Simulation summary

compound & system & method & remark & core-level Mg 2p3/2 binding energy (from the vacuum level of the adsorbate-free surface, calibrated to one measured line) [eV] \\
\hline
bare MgO(100) & surface Mg atom (bonded to 5 O, and to O of the adsorbate; 0.1 Å above the adsorbate-free surface's top heavy atom; one of 4 alike) beside intact adsorbed Si(OEt)4, coverage 0.71 per nm² & PBEsol ΔSCF on r2SCAN+rVV10 geometries & its lab check passed, but had no case like this; its calibration, in a metal, may not carry over & 53.61 \\